Crystal	Space group	System	Theory	Remark	Result
In3Al2P4Sb	R3m	(11-20) surface, 8.3 Å film	DFT (PBEsol)	-	calculated band gap 1.01 eV
Y6In2N	No. 225	Ge replacing In (GeIn), 1/8 substitution	r2SCAN meta-GGA	-	a 9.681 Å; average bond length at the dopant site (12 nearest neighbors) 3.385 Å; relative change in volume per atom -1.051 %
La2PtCu3	Fmmm	Au substituting for Pt, 1 in 6	SG4	-	D(E) averaged from about 0.4 eV below to about 0.4 eV above EF 0.636 states/eV per atom
LaZnAsN(11-20) surface	No. 186	d_slab = 6.0 Å	DFT-LDA	-	workfunction 4.20 eV
Cu2MoSe4	I-42m	sheet, 1 layer	HSE06 hybrid DFT	doubtful: it includes the strain energy of another functional's geometry	E_form -0.41 eV per atom
FrSnTe3(001) surface	No. 2	d_slab = 7.1 Å	HSEsol	-	calculated band gap 0.68 eV
vanadyl molybdate (VMoO5)	No. 85	Te replacing Mo (Te_Mo), 1/4 substitution	DFT (PBEsol)	-	a 6.544 Å; c-axis length 4.432 Å; average bond length at the dopant site (4 nearest neighbors) 1.990 Å; relative change in volume per atom -1.023 %
Ba4Au3	C2/m	-	r2SCAN meta-GGA	-	Debye temperature ΘD from the average sound velocity 111.6 K
LaIr4B4	No. 86	-	DFT (PBEsol)	-	D(E) averaged from about 0.4 eV below to about 0.4 eV above EF 0.323 states/eV per atom
Ta5Nb	No. 166	-	DFT (PBEsol)	-	E_form 0.13 eV per atom
Hf3Ta4C7	R-3m	B substituting for C (site 4 of 4), 4.76% B	HSE06 hybrid DFT	-	D(E) averaged from about 0.4 eV below to about 0.4 eV above EF 0.196 states/eV per atom
Sc2Fe2CSn2(010) surface	No. 12	d_slab = 6.7 Å	r2SCAN meta-GGA	-	D(E) averaged from about 0.2 eV below to about 0.2 eV above EF 0.541 states/eV per atom; spin polarisation near the Fermi level -20.69 %; max. atomic spin moment ms 2.542 μ_B